Simulation summary

When Co substituting for Ni at the (011) twin boundary in MnP-type NiSi (1.51 solute atoms per nm²) is calculated with LAK + Landauer transport (remark: the same calculation in r2SCAN missed its lab check on pure metals' clean boundaries; the solute hardly binds there; the solute's site lies off the boundary plane; may not be converged), the impurity-induced excess boundary resistance (resistance × area) is 0.45 fΩ m², the specific resistance is 2.34 fΩ m², the R̄ is 56.7 % and the specific Landauer conductance (per unit area) is 0.2424 ×10¹⁵ S/m². When Mn on the Ti sublattice at the (113) twin in C54 TiSi2 (solute coverage 2.79 nm⁻², axes a < b < c) is calculated with r2SCAN + Landauer transport (remark: this method missed its lab check on pure metals' clean boundaries; what a magnetic solute adds depends strongly on the functional; the functionals differ on the solute's moment; may not be converged), the impurity-induced excess boundary resistance (resistance × area) is 0.25 fΩ m², the specific resistance is 1.92 fΩ m², the R̄ is 53.5 % and the specific Landauer conductance (per unit area) is 0.2788 ×10¹⁵ S/m². When Zn at the Σ7 (321) symmetric tilt boundary with a [-111] tilt axis in fcc copper (dopant on Cu site, 4.18 dopant atoms/nm²) is calculated with LAK + Landauer transport (remark: the same calculation in r2SCAN missed its lab check on pure metals' clean boundaries; may not be converged), the impurity-induced excess boundary resistance (resistance × area) is -0.023 fΩ m², the specific resistance is 0.139 fΩ m², the R̄ is 13.7 % and the specific Landauer conductance (per unit area) is 0.9855 ×10¹⁵ S/m². We ran r2SCAN + Landauer transport on P substituting for Al at the Σ5 (210)[001] symmetric tilt grain boundary in CsCl-type NiAl (5.45 solute atoms per nm²) (remark: this method missed its lab check on pure metals' clean boundaries; may not be converged) and found that its impurity-induced excess boundary resistance (resistance × area) is 0.151 fΩ m², its specific resistance is 0.968 fΩ m², its R̄ is 49.6 % and its specific Landauer conductance (per unit area) is 0.5126 ×10¹⁵ S/m². When Mg solutes at the symmetric Σ11 (113)[1-10] tilt boundary in fcc Al (dopant on Al site, 1.08 dopant atoms/nm²) is calculated with r2SCAN + Landauer transport (remark: this method missed its lab check on pure metals' clean boundaries; may not be converged), the impurity-induced excess boundary resistance (resistance × area) is 0.016 fΩ m², the specific resistance is 0.363 fΩ m², the R̄ is 34.2 % and the specific Landauer conductance (per unit area) is 0.9436 ×10¹⁵ S/m². When N at the Σ7 (321) symmetric tilt boundary with a [-111] tilt axis in fcc iridium (solute in interstitial positions, 3.62 per nm² of boundary area) is calculated with LAK + Landauer transport (remark: the same calculation in r2SCAN missed its lab check on pure metals' clean boundaries; may not be converged), the impurity-induced excess boundary resistance (resistance × area) is -0.078 fΩ m², the specific resistance is 0.739 fΩ m², the R̄ is 59.3 % and the specific Landauer conductance (per unit area) is 0.8033 ×10¹⁵ S/m². When a symmetric Σ9 (221)[1-10] tilt boundary with W-for-Ru substitution in RuAl (CsCl prototype) (solute concentration per unit boundary area: 3.75 nm⁻²) is calculated with LAK + Landauer transport (remark: the same calculation in r2SCAN missed its lab check on pure metals' clean boundaries; may not be converged), the impurity-induced excess boundary resistance (resistance × area) is 0.844 fΩ m², the specific resistance is 1.74 fΩ m², the R̄ is 70.6 % and the specific Landauer conductance (per unit area) is 0.4048 ×10¹⁵ S/m². When N at the Σ3 (111)[1-10] symmetric tilt grain boundary in bcc W (interstitial, 2.87 solute atoms per nm²) is calculated with LAK + Landauer transport (remark: the same calculation in r2SCAN missed its lab check on pure metals' clean boundaries; the functionals differ widely on the added resistance; may not be converged), the impurity-induced excess boundary resistance (resistance × area) is -0.2 fΩ m², the specific resistance is 1.47 fΩ m², the R̄ is 52.0 % and the specific Landauer conductance (per unit area) is 0.3534 ×10¹⁵ S/m². We ran LAK + Landauer transport on Ru substituting for Al at the Σ11 (113)[1-10] symmetric tilt grain boundary in L12 Al3Sc (0.9 solute atoms per nm²) (remark: the same calculation in r2SCAN missed its lab check on pure metals' clean boundaries; the solute hardly binds there; the solute's site lies off the boundary plane; may not be converged) and found that its impurity-induced excess boundary resistance (resistance × area) is -0.040 fΩ m², its specific resistance is 1.74 fΩ m², its R̄ is 49.8 % and its specific Landauer conductance (per unit area) is 0.2868 ×10¹⁵ S/m². We ran r2SCAN + Landauer transport on Ag in the Σ11 (113) symmetric grain boundary with a [1-10] tilt axis in bcc Mo (dopant on Mo site, 3.04 dopant atoms/nm²) (remark: this method missed its lab check on pure metals' clean boundaries; may not be converged) and found that its impurity-induced excess boundary resistance (resistance × area) is 0.233 fΩ m², its specific resistance is 1.09 fΩ m², its R̄ is 57.1 % and its specific Landauer conductance (per unit area) is 0.5234 ×10¹⁵ S/m². When Mg solute at the fcc Rh Σ3 (112)[1-10] STGB (dopant on Rh site, 5.65 dopant atoms/nm²) is calculated with PBEsol + Landauer transport (remark: the same calculation in r2SCAN missed its lab check on pure metals' clean boundaries; the solute changed the boundary's structure; may not be converged), the impurity-induced excess boundary resistance (resistance × area) is 0.231 fΩ m², the specific resistance is 0.617 fΩ m², the R̄ is 58.6 % and the specific Landauer conductance (per unit area) is 0.9506 ×10¹⁵ S/m².